Computed values

CdZnCl4 (space group C2/m), sheet, 2 layers / HSE06@PBE / E_vac − E_VBM 8.8 eV
Ga3As2Sb (space group I-4m2, tetragonal), (100) surface plane, 4.1 Å slab / DFT-PBEsol / E_vac − E_VBM 4.9 eV
AlCl3 (space group C2/m), sheet, 1 layer / PBE0@PBE / E_vac − E_VBM 9.3 eV
WMoTe4 (space group Pmma, orthorhombic), two-dimensional (2D) nanosheet, 2 ML / rev-vdW-DF2 / E_vac − E_VBM 5.0 eV
3C-silicon carbide, (110) surface plane, 9.2 Å film with H-terminated surfaces / DFT-PBE / E_vac − E_VBM 5.1 eV
LiAlF4, (110) film, about 9 Å thick, with H for the outermost F / HSE06@PBE / E_vac − E_VBM 8.6 eV
Y3In2N5 (space group R-3m), (11-20) surface, 3.4 Å film / DFT-PBE / E_vac − E_VBM 3.6 eV
ZnSnAs2 (zinc tin arsenide) (space group P3m1, trigonal), (11-20) surface plane, 8.4 Å slab / DFT (LDA) / E_vac − E_VBM 5.0 eV
In2SeS (space group P63mc, hexagonal), two-dimensional (2D) nanosheet, 3 ML / PW91 (remark: doubtful) / E_vac − E_VBM 5.6 eV
zinc blende gallium(III) arsenide, (110) surface plane, 4.0 Å slab / DFT-PBEsol / E_vac − E_VBM 5.3 eV [expt.: ionisation energy = 5.5 eV (zinc blende, single crystal, (110) face, cleaved in UHV)]
HfGeO4 (space group Cmmm), (100) surface, 6.5 Å film / DFT-PBEsol / E_vac − E_VBM 8.1 eV
ZnGeAs2, (110) film, about 8 Å thick, with Bi for the outermost As / LAK / E_vac − E_VBM 4.4 eV